Calculations on alpha-quartz silicon dioxide (P3₂21, No. 154) with DFT-PBEsol (remark: doubtful: it includes the strain energy of another functional's geometry) yield a total energy with respect to the Pna21 structure of 3.25 meV atom⁻¹. With PET-MAD-S 1.6 (machine-learned potential), we obtain for zinc germanium nitride (P2₁/c, No. 14) a total energy with respect to the Pna21 structure of 83.63 meV atom⁻¹. With r2SCAN+D3(BJ), we obtain for chalcopyrite MgSiN2 (I-42d) a total energy with respect to the Pna21 structure of 32.79 meV atom⁻¹. With DFT-r2SCAN, we obtain for scandia (C2/m, No. 12) a total energy with respect to the Pna21 structure of -13.69 meV atom⁻¹.